[GGA-PBEsol] Nb2W (I4/mmm): lowest optical phonon at the zone centre (negative if imaginary) = 172.9 cm⁻¹